Calculations on the neutral tin self-interstitial in Zn2SnCs2Te4 (space group P-1) (pure-element reservoirs, 27-atom supercell) with DFT-HSE06 (remark: doubtful: it includes the strain energy of another functional's geometry) yield an E_form of 2.39 eV.